Simulation summary

[r2SCAN] gallium impurity at the CSL Σ3 (111)[1-10] symmetric tilt boundary in face-centred cubic copper, substituting for Cu on the boundary plane, one solute atom per 0.66 nm² (remark: this method missed its lab check): impurity segregation energy with respect to the substitutional position in bulk Cu (negative = attractive) = 0.00 eV